amorphous InGaZnO4 generated with a cooling rate of 270 K/ps, O atom (neighbours Zn at 1.92 Å (which has 4 O), Zn at 2.08 Å (4 O), In at 2.16 Å (5 O), In at 2.28 Å (5 O); 3.24 Å from the defect) at an O vacancy (charge +2; the missing O was bonded to 1 In, 1 Ga and 1 Zn; nearest metals In at 2.6 Å, Zn at 2.7 Å, Zn at 2.8 Å, Ga at 2.9 Å and In at 3.1 Å) by HSE06 on r2SCAN geometries (remark: such values missed their lab check; a learned potential made the glass; includes a lasting rearrangement of the glass; the sign means little, as η is near 1) => quadrupole coupling C_Q of ¹⁷O 2.45 MHz, field-gradient asymmetry η 0.94